Calculated properties

When an ultrathin sheet of Hf2SnS5Se is calculated with GGA-PBEsol, the electron affinity is 5.5 eV.